Computed values

At the HSE06 (relaxed in HSE06) level, an O vacancy in amorphous InGaZnO4 of low density (5.24 g/cm³) (remark: a learned potential made the glass; not checked against measurements; the RPA puts such levels lower in energy) shows a standard deviation over samples of the +2/0 transition level, between each charge's most stable site of 0.16 eV.